First-principles data

Compound & Space group & Method & Heat of formation [eV per atom] \\
\hline
CuFe4AlS8 & P-4 & r²SCAN & -0.6 \\